1. orthorhombic Hf1 Ru1 Si1(100) slab (Pnma), 12.7 Å film: BLYP DOS within ~0.2 eV of EF 0.702 states/eV per atom
2. CaYTeSe (R3m): r2SCAN DOS within ~0.2 eV of EF 0.401 states/eV per atom, average vF 5.682 10⁵ m/s
3. ZrNbGa (I4/mmm), (100) surface, 3.8 Å film: HSE06 work function Φ 3.7 eV
4. PdFeOTe (P4/nmm), (101) surface, 3.5 Å film: HSE06 (remark: doubtful: the cells may differ in a second way, such as a distortion that only some of them made, so their differences needn't come from the stated change) work function Φ 5.2 eV
5. molybdic anhydride-II (P2_1/m), substitutional Bi on the Mo site, 12.5% Bi: r2SCAN total spin magnetic moment of the cell 1 Bohr magnetons
6. monoclinic C1 N1 Sc4 Se2 (P2/m), neutral C monovacancy, 32-atom cell, from the pure elements: r²SCAN+SOC (remark: doubtful: it includes the strain energy of another functional's geometry) E_f 2.5 eV
7. Ag5 Al1, slab model of the (10-10) surface, about 9 Å thick ({11-20} on the underlying hexagonal axes): HSE06 (remark: doubtful) DOS within ~0.2 eV of EF 0.232 states/eV per atom
8. Ti2Nb2CN3 (P4/mmm), (110) surface, 4.3 Å film: HISS (remark: doubtful) work function Φ 2.7 eV